Simulation summary

- an extra Ir atom in amorphous Ti35Al15N50, relaxed from the largest voids, mean over sites: DFT-r2SCAN (remark: not checked against measurements; a learned potential made the glass) solution energy with respect to elemental bulk Ir 0.88 eV